Simulation summary

α-cristobalite SiO2(101) with 4.9 single silanols per nm², band of the bend of OH bonded to Si (mixed with the Si-O stretch of OH bonded to Si; motion of the slab's own bonds; one mode per cell) at the reacting site before the step O-H* + SiH2I2 → O-SiH2I* + HI, 1.6 nm² cell by r2SCAN+rVV10 => contribution of the assigned motion to the band 61 %